At the r2SCAN with HSE06 band edges level, interstitial O in ZrOS (space group P213) shows a zero phonon line (hole capture at charge -2) of 2.35 eV, a relaxation energy (hole capture at charge -2) of 1.24 eV, an emission peak if radiative (hole capture at charge -2) of 1.10 eV and an emission width at 300 K (hole capture at charge -2) of 0.64 eV.